Computed values

According to PBE+U, Ba2La2Cr4O11 (Cmmm, orthorhombic) has an a-axis length of 8.023 Å, a b-axis lattice constant of 15.74 Å and a cell parameter along the c axis of 3.973 Å.